Compound	Space group	Case	Functional	Remark	Result
(10-10)-oriented Rh7Co2 surface	P-31m	t_film = 7.9 Å	DFT-r2SCAN	not the ground state	average DOS within approximately ±0.2 eV of the Fermi level 1.219 states/eV per atom; spin polarization P close to the Fermi level -0.89 %; largest local spin magnetic moment μ_spin 2.303 μB
Sn (tin)	Pa-3	(110) surface, t_film = 6.4 Å	DFT-PBEsol	doubtful	average DOS within approximately ±0.2 eV of the Fermi level 0.488 states/eV per atom
Pt2Pd2Sn	-	(100) film, about 9 Å thick ({100} on the underlying tetragonal axes), with Co for the outermost Pd	DFT-PBEsol	-	average DOS within approximately ±0.2 eV of the Fermi level 1.034 states/eV per atom; spin polarization P close to the Fermi level -52.55 %; largest local spin magnetic moment μ_spin 1.967 μB
(100)-oriented Nb3Ru surface	Immm	t_film = 9.6 Å	r²SCAN+SOC	-	average DOS within approximately ±0.2 eV of the Fermi level 0.935 states/eV per atom
(010)-oriented In6AsSb5 surface	Amm2	t_film = 8.9 Å	vdW-DF-cx	-	average DOS within approximately ±0.2 eV of the Fermi level 0.473 states/eV per atom
Sr2Pt3Zn6	-	(10-10) film, thickness ≈ 13 Å, indices referred to the ordered cell	DFT-PBEsol	-	average DOS within approximately ±0.2 eV of the Fermi level 0.417 states/eV per atom
(101)-oriented AgCu2 surface	I4/mmm	t_film = 10.6 Å	BEEF-vdW	-	average DOS within approximately ±0.2 eV of the Fermi level 0.291 states/eV per atom
Nb2Cu	-	(001) film, about 9 Å thick, with zirconium in place of the outermost niobium	HISS	-	average DOS within approximately ±0.2 eV of the Fermi level 0.714 states/eV per atom
Ti3Pd2	P4/mmm	(101) surface, 11.2 Å film	DFT-r2SCAN	doubtful	average DOS within approximately ±0.2 eV of the Fermi level 0.909 states/eV per atom; spin polarization P close to the Fermi level 18.50 %; largest local spin magnetic moment μ_spin 1.329 μB
CmO2	Fm-3m	-	LDA+U	doubtful	average DOS within approximately ±0.2 eV of the Fermi level 0.599 states/eV per atom; average Fermi velocity 2.243 10⁵ m/s; spin polarization P close to the Fermi level 100 %
L12 AgCu3	Pm-3m	(111) surface, 8.6 Å film	TM	-	average DOS within approximately ±0.2 eV of the Fermi level 0.278 states/eV per atom
Mn5ZnGa4	P4/mmm	-	DFT-r2SCAN	doubtful	average DOS within approximately ±0.2 eV of the Fermi level 0.473 states/eV per atom
Lu2BiO2	-	(101) film, film thickness ~7 Å, plane indexed on the ordered lattice, Y replacing the outermost Lu atoms	DFT-r2SCAN	-	average DOS within approximately ±0.2 eV of the Fermi level 0.200 states/eV per atom
Au3Ag8	-	(100) film, slab thickness ca. 9 Å, Miller indices {510} in the underlying cubic lattice, Pd substitution at the outermost Ag positions	DFT-HSE06	-	average DOS within approximately ±0.2 eV of the Fermi level 0.255 states/eV per atom
ScAu8Ag2	-	(100) film, film thickness ~14 Å, plane indexed on the ordered lattice, Cu replacing the outermost Ag atoms	DFT-PBEsol	doubtful	average DOS within approximately ±0.2 eV of the Fermi level 0.293 states/eV per atom
Fe5Zn	Cmmm	-	DFT-r2SCAN	-	average DOS within approximately ±0.2 eV of the Fermi level 0.434 states/eV per atom; spin polarization P close to the Fermi level -31.57 %; largest local spin magnetic moment μ_spin 2.663 μB
(010)-oriented AuSn surface	Pnma	t_film = 10.7 Å	DFT-HSE06	-	average DOS within approximately ±0.2 eV of the Fermi level 0.353 states/eV per atom
MgRuRhSi	F-43m	(110) surface, 6.3 Å film	AM05	doubtful	average DOS within approximately ±0.2 eV of the Fermi level 0.715 states/eV per atom
Zr2PdNi2	-	(100) film, film thickness ~10 Å, plane indexed on the ordered lattice, Fe replacing the outermost Ni atoms	DFT-HSE06	-	average DOS within approximately ±0.2 eV of the Fermi level 0.527 states/eV per atom; spin polarization P close to the Fermi level -5.05 %; largest local spin magnetic moment μ_spin 3.181 μB
(100)-oriented Ta4Co5 surface	I4/mmm	t_film = 12.0 Å	DFT-PBEsol	-	average DOS within approximately ±0.2 eV of the Fermi level 0.976 states/eV per atom
BaCaZn	-	(110) film, thickness ≈ 11 Å	DFT-r2SCAN	-	average DOS within approximately ±0.2 eV of the Fermi level 0.952 states/eV per atom
(100)-oriented NbNiAl2 surface	I-4m2	t_film = 3.8 Å	MS1	-	average DOS within approximately ±0.2 eV of the Fermi level 0.489 states/eV per atom
(100)-oriented La3Ni2N3P2 surface	I4/mmm	t_film = 7.5 Å	WC	-	average DOS within approximately ±0.2 eV of the Fermi level 0.532 states/eV per atom
MnGaAl2	I4/mmm	-	PBEsol+SOC	-	average DOS within approximately ±0.2 eV of the Fermi level 0.350 states/eV per atom; largest local spin magnetic moment μ_spin 2.042 μB; maximum on-site orbital magnetic moment (absolute value) 0.011 μB
LaYInGa	F-43m	-	DFT-HSE06	-	average DOS within approximately ±0.2 eV of the Fermi level 0.381 states/eV per atom; average Fermi velocity 5.881 10⁵ m/s
Y3Sb2Te	-	(10-10) film, slab thickness ca. 11 Å, Miller indices {211} in the underlying cubic lattice, Lu substitution at the outermost Y positions	HISS	-	average DOS within approximately ±0.2 eV of the Fermi level 0.503 states/eV per atom
(110)-oriented HfRu2Ge surface	Fm-3m	t_film = 4.4 Å	BLYP	-	average DOS within approximately ±0.2 eV of the Fermi level 0.702 states/eV per atom
(001)-oriented IrNi surface	I41/amd	t_film = 5.6 Å	MS-B86bl	-	average DOS within approximately ±0.2 eV of the Fermi level 1.518 states/eV per atom
(100)-oriented Pt8Ag surface	I4/mmm	t_film = 5.0 Å	DFT-PBEsol	-	average DOS within approximately ±0.2 eV of the Fermi level 1.448 states/eV per atom
(10-10)-oriented Zr6RuIn surface	R-3	t_film = 11.7 Å	DFT-r2SCAN	-	average DOS within approximately ±0.2 eV of the Fermi level 1.095 states/eV per atom
TaPt	-	(110) film, t_film ≈ 9 Å, surface ∥ parent {11-22}_hex, Cu replacing the outermost Pt	SOGGA	-	average DOS within approximately ±0.2 eV of the Fermi level 0.763 states/eV per atom
(11-20)-oriented AuBi2Te surface	R-3m	t_film = 6.3 Å	DFT-PBEsol	-	average DOS within approximately ±0.2 eV of the Fermi level 0.491 states/eV per atom